Calculations on the thallium barium chloride Tl4BaCl6 in P4/mmm with r2SCAN+rVV10 yield a calculated VBM–CBM gap of 3.07 eV.